Q: What does PBE give for monoclinic Pd3Ni5Si8 in Cm?
A: The shortest Si–X distance (X in the first shell) is 2.260 Å and the longest Si bond length in the first coordination shell is 2.784 Å.